the (10-10) Ti5Ni7 surface (space group No. 164) (12.4 Å thick film) was studied in MEAM (force field), where its surface energy equals 2.50 J/m².

The (110) surface of FeRh2Al3 (space group P4/mmm) (6.2 Å film) was studied in HSE06 hybrid DFT, where its work function equals 4.73 eV.

Within HISS+SOC, the (100) Pb4AsI5 surface (space group No. 12) (9.6 Å thick film) is found to have an ionization energy of 5.39 eV.

Co substituting for Cu in YCuSnS3 (space group Ama2) (1 in 6) was studied in optB88-vdW, where its calculated gap between filled and empty levels equals 0.151 eV.

Within DFT (PBEsol), Pt3Cu4 (space group No. 160) (remark: without LO-TO splitting) is found to have a highest zone-center phonon of 262 cm⁻¹.

Hf5Mn4Ru (space group No. 123) was studied in DFT (PBEsol), where its formation energy equals -0.26 eV per atom.

the (11-20) BaCuSi surface (space group No. 187) (12.3 Å thick film) was studied in HSE06 hybrid DFT, where its calculated band gap equals 0.00 eV.

Within r2SCAN+SOC, the (010) Ba2SrPd surface (space group No. 71) (6.1 Å thick film) is found to have a density of states within about 0.2 eV of the Fermi level of 0.983 states/eV per atom.

Within PET-OMAD-S (machine-learned potential), Mg4TeS3 (space group No. 8) is found to have a formation energy of -1.24 eV per atom.

Within HISS+SOC, the (11-20) surface of In3GaAs4 (space group P3m1) (10.5 Å film) is found to have an electron affinity of 3.87 eV.

Within SCAN, a La-for-Y substitution (3-fold site) in Y5Ir2Sb (space group No. 140) (doped with 10% lanthanum) is found to have a density of states within about 0.4 eV of the Fermi level of 0.824 states/eV per atom.

Within HSE06 hybrid DFT, a neutral Nb monovacancy (site 2 of 7) in Nb13W3 (space group No. 38) (32-atom supercell) is found to have a density of states within about 0.4 eV of the Fermi level of 0.913 states/eV per atom.

Within HSE06 hybrid DFT, the (10-10) La3FeAl3Si2 surface (space group No. 189) (6.1 Å thick film) is found to have a calculated band gap of 0.00 eV.

The (110) surface of Sc2RhPd (space group P4/mmm) (9.0 Å film) was studied in HSE06 hybrid DFT, where its work function equals 3.83 eV.

Co4PdNi (space group No. 38) was studied in r2SCAN meta-GGA, where its density of states within about 0.2 eV of the Fermi level equals 0.865 states/eV per atom, its spin polarisation near the Fermi level equals -68.72 % and its largest spin moment on one atom equals 1.997 μB.

Within DFT (PBEsol), the (010) Ag2SnSe3 surface (space group No. 44) (18.9 Å thick film) is found to have a surface energy of 0.22 J/m².